Computed values

tetragonal BaMn₂P₂ in I4/mmm, (101)-oriented surface, 7.2 Å thick; GGA-PBE; E_vac − E_F: 3.9 eV
Fe2B in I4/mcm, (101) surface, 8.0 Å film; LDA; E_vac − E_F: 4.3 eV; vs observed: Fe2B (I4/mcm): work function = 3.3 eV
TiTaRe2 in Fm-3m, (110) surface, 8.9 Å film; GGA-PBE; E_vac − E_F: 4.7 eV
orthorhombic CCrN₂Nb₂ in Imm2, (010)-oriented surface, 6.5 Å thick; GGA-PBEsol; E_vac − E_F: 3.6 eV
HfTeSe, sheet; LDA; E_vac − E_F: 5.1 eV
ordered Hf₀.₅Zr₀.₅Si, (001) film, ca. 12 Å thick, in the ordered crystal's own setting, outermost Zr sites occupied by Nb; GGA-PBEsol; E_vac − E_F: 3.6 eV
half-Heusler HfNiSi, (110)-oriented surface, 6.1 Å thick; GGA-PBE; E_vac − E_F: 4.1 eV
GeYSbTe4, neutral Sb-on-Y antisite in a sheet, 28-atom cell; GGA-PBE (remark: doubtful); E_vac − E_F: 3.9 eV
Zr2SiGe in Pmn21, (100) surface, 9.6 Å film; LDA; E_vac − E_F: 3.8 eV
ordered W₀.₅Mo₀.₅Si₂, (100) film, ~8 Å thick ({001} of the parent tetragonal lattice); LDA+SOC; E_vac − E_F: 4.6 eV
PPd₃, (010) film, ~7 Å thick; r2SCAN+SOC; E_vac − E_F: 4.7 eV
monoclinic HfSe₂Te₂Ti in Pm, sheet, 2L; LDA (remark: doubtful); E_vac − E_F: 5.2 eV